crystal; space group; system; method; result
Mo₅Al₂; R3̄m; -; EAM (force field); "elastic constant C44 65.62 GPa; Poisson's ratio (Hill average) 0.312; longitudinal speed of sound in a polycrystal 5.739 km/s; transverse speed of sound in a polycrystal 2.998 km/s; elastic Debye temperature 392.9 K"
LaZnHfAs₃; P2₁/m; ε_[001] = +2.4%, uniaxial; DFT-r2SCAN; "longest distance from La to its first shell of neighbours 3.358 Å; mean transverse strain -0.835 %"